| Compound | System | Method | Remark | Result |
|---|---|---|---|---|
| decomposition of surface-bound HCOOH to surface-bound COOH and H on Mo(321) with 3.0 coadsorbed (CH<sub>3</sub>)<sub>3</sub>CN per nm² | slab area 1.67 × 10⁻¹⁴ cm² per cell | RPBE//rev-vdW-DF2 | the layer has a lower arrangement that the search missed; counts from the reactant's rearranged layer; the search may have missed a lower arrangement of the layer; any barrier to entering the layer is left out | energy of the transition state relative to the gas-phase reactant 0.22 eV |
| dissociation of adsorbed HI into adsorbed H and I on Ru(0001) with 2.9 preadsorbed CH<sub>2</sub>CHCH<sub>2</sub> per nm² | slab area 1.02 × 10⁻¹⁴ cm² per cell | rev-vdW-DF2 | this method missed its lab check on clean surfaces' barriers; any barrier to entering the layer is left out | energy of the transition state relative to the gas-phase reactant -0.60 eV |
| reaction SiH3CH3* → CH3* + SiH3* on Si-terminated PtSi(011) (axes b < a < c) precovered with 4.4 PF3 per nm² | slab area 1.58 × 10⁻¹⁴ cm² per cell | optB88-vdW//rev-vdW-DF2 | the same calculation in rev-vdW-DF2 missed its lab check on clean surfaces' barriers; counts from the reactant's rearranged layer; the search may have missed a lower arrangement of the layer | energy of the transition state relative to the gas-phase reactant 0.88 eV; energy of the transition state less that on the clean surface, both relative to the gas -0.06 eV |
| reaction Rh(EtCp)(chd)* → Rh(EtCp)* + chd* on Rh(211) precovered with 11.2 H per nm² | 1.78 nm² cell, chd: 1,3-cyclohexadiene | RPBE//rev-vdW-DF2 | - | energy of the transition state relative to the gas-phase reactant 0.54 eV; energy of the transition state less that on the clean surface, both relative to the gas 0.95 eV |
| reaction SiH3N(CH3)2* → N(CH3)2* + SiH3* on Si-terminated C54-TiSi2(111) precovered with 3.9 (Cp) per nm² | slab area 1.82 × 10⁻¹⁴ cm² per cell | rev-vdW-DF2 | this method missed its lab check on clean surfaces' barriers; the layer has a lower arrangement that the search missed; the surface itself rearranges; the layer rearranges into a higher form than its reference, and a lower one may exist; getting through the layer probably has a higher barrier | energy of the transition state relative to the gas-phase reactant 0.69 eV |
| O<sub>2</sub>* dissociation to 2 O* on Cp/Ir(211) at 1.6 Cp/nm² | slab area 1.82 × 10⁻¹⁴ cm² per cell | optB88-vdW//rev-vdW-DF2 | the same calculation in rev-vdW-DF2 missed its lab check on clean surfaces' barriers; any barrier to entering the layer is left out | energy of the transition state relative to the gas-phase reactant -2.64 eV |
| SiCl<sub>3</sub>OC(CH<sub>3</sub>)(CHC(CH<sub>3</sub>)(O))(a) → SiCl<sub>2</sub>OC(CH<sub>3</sub>)(CHC(CH<sub>3</sub>)(O))(a) + Cl(a) over ScSi(010) (Sc/Si-terminated, axes c < a < b) | - | rev-vdW-DF2 | this method missed its lab check; it probably has a faster way to split | energy of the transition state relative to the gas-phase reactant -3.27 eV |
| Cl loss from adsorbed AlCl3 to give AlCl2* and Cl* on the Al/Ni termination of NiAl(110) after preadsorption of 3.2 CH2CHCH2/nm² | lateral cell area: 0.94 nm² | RPBE//rev-vdW-DF2 | the surface itself rearranges; any barrier to entering the layer is left out | energy of the transition state relative to the gas-phase reactant 0.22 eV |
| SiH<sub>3</sub>CH<sub>3</sub>* → SiH<sub>2</sub>CH<sub>3</sub>* + H* on Co/Si-terminated CoSi(100) with 6.8 preadsorbed CH<sub>3</sub> per nm² | slab area 1.17 × 10⁻¹⁴ cm² per cell | rev-vdW-DF2 | this method missed its lab check on clean surfaces' barriers; the layer rearranges into a higher form than its reference, and a lower one may exist; any barrier to entering the layer is left out | energy of the transition state relative to the gas-phase reactant -0.26 eV |
| the reaction RuCp2* → Ru(cyclo[CCHCHCHCH])(Cp)* + H* on Al-terminated RuAl(100) precovered with 16.1 H per nm² | 1.61 nm² cell | RPBE//rev-vdW-DF2 | the barrier may be too high, as the path starts above the reactants' lowest state; the barrier may be too low, as DFT didn't follow the whole path; any barrier to entering the layer is left out | energy of the transition state relative to the gas-phase reactant 0.49 eV |
| the reaction Al(C2H5)3* → Al(C2H5)2* + C2H5* on Al-terminated γ-TiAl(110) precovered with 3.7 N(CH3)2 per nm² | 1.37 nm² cell | RPBE//rev-vdW-DF2 | the barrier may be far too high, as the path may not begin at the reactant's lowest pose; the layer rearranges into a higher form than its reference, and a lower one may exist; getting through the layer probably has a higher barrier | energy of the transition state relative to the gas-phase reactant 2.13 eV |